| compound | symmetry | case | theory | remark | result |
|---|---|---|---|---|---|
| monoclinic hafnium oxide | P2₁/c | silicon–vacancy defect pair (Si_Hf–V_O), O site surrounded by 3 Hf atoms averaging 2.08 Å away, m_tot(q = +2) = 0 μB, m_tot(q = +1) = 1 μB | HISS | one charge is never the lowest (negative U); such barriers missed their lab check, and real ones can be far lower | nonradiative electron capture barrier in the Marcus approximation, charge state +2 before capture 0.01 eV |
| reaction SiH₄* + Cl* → SiH₃* + HCl* on Ir(111) precovered with 7.8 Cl per nm² | - | surface cell area 1.03 nm² | rev-vdW-DF2 | not checked against measurements; a pose with a barely broken bond is lower; an adsorbed state may be short-lived; only a state on top of the layer, and a chemisorbed one may have been missed; it may split as it lands; a bond is so stretched that an adsorbate may be little more than its pieces; the layer rearranges into a higher form than its reference, and a lower one may exist; the search may have missed a lower arrangement of the layer | energy change of the surface reaction, each species adsorbed on its own -1.37 eV |
| reaction Ni(dmap)2* → Ni(CH3N(CH3)CHCH(CH3)O)(dmap)* + H* on Ni/Si-terminated NiSi(111) precovered with 2.6 Si per nm² | - | 1.54 nm² cell, dmap: 1-dimethylamino-2-propoxide | r²SCAN+rVV10//rev-vdW-DF2 | the same calculation in rev-vdW-DF2 missed its lab check on clean surfaces' barriers; the clean surface was searched harder than the layer; it binds differently on the clean surface | TS energy shift, covered minus clean surface, gas-referenced 3.06 eV |
| HCHO adsorbed on the (111) face of rhodium with an existing adlayer of 1.9 EtCp/nm² | - | surface cell area 1.57 nm² | r²SCAN+rVV10//rev-vdW-DF2 | the same calculation in rev-vdW-DF2 missed its lab check on clean surfaces; the slab's lower magnetic state isn't used | binding energy to the surface (negative if bound) -1.26 eV |
| amorphous HfO₂ on single-layer MoS₂ | - | interstitial H (charge +1; 5.4 Å into the amorphous HfO2 from the interface; nearest its centre are H at 0.0 Å, O at 1.0 Å and O at 1.7 Å) in a stack | PBEsol on HSE06+D3(BJ) geometries | atoms' shifts narrowly missed their lab check; one small model of the interface | defect-induced initial-state O 1s binding-energy shift averaged over 2 atoms 2.8 Å from the defect center 0.13 eV; defect-induced initial-state Hf 4f core-level shift for one atom 2.9 Å from the defect center 0.30 eV; defect-induced initial-state O 1s core-level shift for one atom 3.0 Å from the defect center 0.18 eV; initial-state Hf 4f core-level shift (CLS) in binding energy due to the defect for a single atom at 3.0 Å from its centre (lower in value of 2 inequivalent sites there) 0.22 eV; defect-induced Hf 4f BE shift without final-state effects (one atom 3.0 Å from the defect center, higher signed value of the 2 site types there) 0.39 eV; defect-induced initial-state O 1s core-level shift for one atom 3.1 Å from the defect center 0.22 eV |
| Pca2₁ Hf₀.₅Zr₀.₅O₂ with 6.25% Ag on cation sites, compensated by vacancies on 4.69% of O sites | - | stress-free, one Hf₁₅Zr₁₅Ag₂O₆₁ SQS, monodomain, 1 = long axis, 3 = polarization direction with fluorite as the nonpolar reference | DFT (r2SCAN) | not checked against measurements | stiffness tensor element c44 66 GPa; stiffness tensor element c55 62 GPa; stiffness tensor element c66 83 GPa |
| amorphous In-Zn mixed oxide with a molar In-to-Zn ratio of 2:1 | - | O atom (bonded to 2 In and 2 Zn; 3.06 Å from the defect) at interstitial H (charge +1; as a hydroxyl; nearest metals Zn at 2.4 Å, In at 2.6 Å, Zn at 2.8 Å, In at 2.9 Å and In at 2.9 Å) | LAK on r²SCAN geometries | such values missed their lab check; a learned potential made the glass | electric quadrupole coupling constant C_Q of the O-17 nucleus -1.26 MHz |
| amorphous InGaZnO4 with 6.9 OH per nm² | - | band of the symmetric Mo-O stretch of O bonded to Mo (one mode per cell) at the reacting site before the step O-MoO2Cl* + H2O → O-MoO2(OH)* + HCl (earlier: MoO2Cl2 binds at O-H and loses Cl as HCl), 1.2 nm² cell | rev-vdW-DF2 | one small patch, and a learned potential made the glass | mean length of the bonds involved in the stretch 1.712 Å |
| Sn_3 on clean Ge(100)-p(2×2) with buckled dimers | - | most favorable adsorption geometry found, cluster unreacted with the surface | DFT-PBEsol | the same calculation in r2SCAN+rVV10 missed its lab check; the flat form isn't level | energy gain per atom on clustering of isolated adatoms (positive if clustering is favorable) 0.38 eV; binding energy of one atom to the rest of the adsorbed cluster, relative to an isolated adatom (positive if bound) 0.42 eV |
| a shorted capacitor of wurtzite Al0.67Sc0.33N (0001) between Pt(111) electrodes | - | 8 cation planes thick, ordered alloy with zigzag chains of the rarer cation, fcc Pt strained to fit the film, abrupt single-domain model, with Mo in place of the metal of the electrode's first plane at its top interface | spin-polarized r²SCAN+rVV10 on geometries relaxed without spin | not checked against measurements; an electrode reconstructed | E_up − E_down per unit area 2.32 J m-2 |
| an α-In2Se3-type monolayer of GaInTe3 (Te-Ga-Te-In-Te from the bottom) | - | the polar form is the one with its fourfold metal below, in the reversed form with its fourfold metal above, on the polar form's lattice | DFT (LDA) | not checked against measurements; the reversed form is unstable | electric potential of the vacuum above relative to the vacuum below 0.762 V |
| a-SiO₂ with 4.1 surface OH sites per nm² | - | band of the wag of CH2 bonded to C and N (mixed with the umbrella of CH3 bonded to C; 2 modes per cell) at the reacting site before the step O-H* + (O)2Hf(NEtMe)2* → (O)3Hf(NEtMe)* + HNEtMe (earlier: Hf(NEtMe)4 binds at O-H and loses NEtMe as HNEtMe, then the grafted group loses NEtMe as HNEtMe to another O-H), cell area 1.5 nm² | r²SCAN+rVV10 | such values missed their lab check in r2SCAN+rVV10; one small patch, and a learned potential made the glass | intensity-weighted band center in the harmonic approximation 1381 cm⁻¹ |